First-principles data

| Formula | Case | Theory | Remark | Result |
|---|---|---|---|---|
| amorphous phase of In-Ga-Zn-O with 2:1:3 cation stoichiometry | Zn atom (neighbours O at 1.84, 1.85 and 1.96 Å; nearest metal In at 3.03 Å; 2.2 Å from the defect) at an O vacancy (charge +2; the missing O was bonded to 1 Ga and 3 Zn; nearest metals Zn at 2.2 Å, Ga at 2.2 Å, Zn at 2.2 Å, Zn at 2.6 Å and Ga at 3.2 Å) | LAK on r2SCAN geometries | such values missed their lab check; a learned potential made the glass; includes a lasting rearrangement of the glass | quadrupole coupling C_Q of ⁶⁷Zn 59.2 MHz; field-gradient asymmetry η 0.40 |
| gallium zinc oxide (amorphous, 1 Ga per 2 Zn) | Zn atom (bonded to 4 O; 3.32 Å from the defect) at an O vacancy with one H 3.9 Å away (charge -1; as H on metal; the missing O was bonded to 4 Zn; the metals nearest to the vacant site are Zn at 1.6 Å, Zn at 1.8 Å, Zn at 1.9 Å, Zn at 2.1 Å and Zn at 2.9 Å) | LAK on r2SCAN geometries | such values missed their lab check; a learned potential made the glass; it may ionize in a larger cell; metals trap two of the electrons, and in HSE06 such forms are almost never as stable as charge +1; the sign means little, as η is near 1 | quadrupole coupling C_Q of ⁶⁷Zn 31.5 MHz |
| gallium zinc oxide (amorphous, 1 Ga per 1 Zn) | Zn atom (neighbours O at 1.97, 2.03 and 2.14 Å; H at 1.55 Å; nearest metal Ga at 2.90 Å; 1.55 Å from the defect) at interstitial H (charge -1; as H on metal; nearest metals Zn at 1.6 Å, Zn at 2.2 Å, Zn at 2.4 Å, Zn at 2.8 Å and Ga at 2.8 Å) | LAK on r2SCAN geometries | such values missed their lab check; a learned potential made the glass; usually not the lowest form at this charge; includes a lasting rearrangement of the glass; the sign means little, as η is near 1 | quadrupole coupling C_Q of ⁶⁷Zn -30.9 MHz; field-gradient asymmetry η 0.95 |
| indium zinc oxide (amorphous, 1 In per 2 Zn) | Zn atom (bonded to 4 O; to 5 O without the defect; 2.44 Å from the defect) at an O vacancy holding two H (charge +2; as one H on metal and a hydroxyl; the missing O was bonded to 2 In and 2 Zn; nearest metals In at 2.1 Å, Zn at 2.1 Å, Zn at 2.4 Å, In at 2.8 Å and Zn at 3.0 Å) | DFT-r2SCAN | such values missed their lab check; a learned potential made the glass | quadrupole coupling C_Q of ⁶⁷Zn 32.2 MHz; field-gradient asymmetry η 0.40 |
| indium zinc oxide (amorphous, 1 In per 5 Zn) | Zn atom (with a share of the trapped electrons; neighbours O at 1.97, 2.00 and 2.05 Å; nearest metal In at 2.55 Å; 1.98 Å from the defect) at an O vacancy with one H 4.0 Å away (charge -1; as H on metal; the missing O was bonded to 4 Zn; the metals nearest to the vacant site are In at 1.9 Å, Zn at 2.0 Å, Zn at 2.0 Å, Zn at 2.0 Å and In at 3.2 Å) | LAK on r2SCAN geometries | such values missed their lab check; a learned potential made the glass; it may ionize in a larger cell; metals trap two of the electrons, and in HSE06 such forms are almost never as stable as charge +1 | quadrupole coupling C_Q of ⁶⁷Zn 20.3 MHz; field-gradient asymmetry η 0.41 |
| gallium zinc oxide (amorphous, 1 Ga per 5 Zn) | Zn atom (bonded to 4 O at 1.87 to 2.17 Å), melt-quench model no. 6, without defects | LAK on r2SCAN geometries | such values missed their lab check; a learned potential made the glass | quadrupole coupling C_Q of ⁶⁷Zn 36.1 MHz |
| amorphous phase of In-Ga-Zn-O with 1:3:6 cation stoichiometry | Zn atom (bonded to 5 O; to 4 O without the defect; 3.44 Å from the defect) at an O vacancy (charge +2; the missing O was bonded to 1 In and 3 Zn; nearest metals Zn at 2.0 Å, Zn at 2.0 Å, In at 2.4 Å, Zn at 2.5 Å and Zn at 2.9 Å) | DFT-r2SCAN | such values missed their lab check; a learned potential made the glass | quadrupole coupling C_Q of ⁶⁷Zn -17.3 MHz; field-gradient asymmetry η 0.72 |
| amorphous phase of In-Ga-Zn-O with 3:1:1 cation stoichiometry | Zn atom (bonded to 4 O at 1.92 to 1.97 Å), melt-quench model no. 5, without defects | LAK on r2SCAN geometries | such values missed their lab check; a learned potential made the glass; the sign means little, as η is near 1 | quadrupole coupling C_Q of ⁶⁷Zn -7.8 MHz |
| amorphous In-Zn oxide (In:Zn = 2:1) | Zn atom (bonded to 4 O; 3.56 Å from the defect) at an O vacancy (charge 0; the missing O was bonded to 2 In and 1 Zn; nearest metals In at 1.5 Å, In at 1.9 Å, Zn at 2.1 Å, Zn at 3.6 Å and In at 3.6 Å) | LAK on r2SCAN geometries | such values missed their lab check; a learned potential made the glass; includes a lasting rearrangement of the glass | quadrupole coupling C_Q of ⁶⁷Zn 29.5 MHz |
| amorphous In-Ga-Zn oxide (In:Ga:Zn = 5:1:6) | Zn atom (bonded to 5 O; 3.93 Å from the defect) at interstitial H (charge -1; as a hydroxyl; nearest metals Zn at 2.6 Å, In at 2.7 Å, Ga at 2.8 Å, Zn at 2.8 Å and In at 2.8 Å) | HSE06 on r2SCAN geometries | such values missed their lab check; a learned potential made the glass; it may ionize in a larger cell; metals trap two of the electrons, and in HSE06 such forms are almost never as stable as charge +1 | quadrupole coupling C_Q of ⁶⁷Zn -11.1 MHz |
| amorphous In-Ga-Zn oxide (In:Ga:Zn = 3:1:2) | Zn atom (bonded to 6 O; to 5 O without the defect; 3.75 Å from the defect) at interstitial H (charge -1; as a hydroxyl; nearest metals Ga at 2.3 Å, In at 2.6 Å, In at 2.8 Å, In at 2.8 Å and Ga at 3.0 Å) | HSE06 on r2SCAN geometries | such values missed their lab check; a learned potential made the glass; it may ionize in a larger cell; metals trap two of the electrons, and in HSE06 such forms are almost never as stable as charge +1 | quadrupole coupling C_Q of ⁶⁷Zn -25.7 MHz |
| amorphous phase of In-Ga-Zn-O with 5:1:3 cation stoichiometry | Zn atom (bonded to 4 O; 3.13 Å from the defect) at an O vacancy (charge +2; the missing O was bonded to 3 In and 1 Zn; nearest metals Zn at 2.1 Å, In at 2.5 Å, In at 2.6 Å, In at 2.8 Å and Zn at 3.1 Å) | HSE06 on r2SCAN geometries | such values missed their lab check; a learned potential made the glass; includes a lasting rearrangement of the glass | quadrupole coupling C_Q of ⁶⁷Zn -6.0 MHz |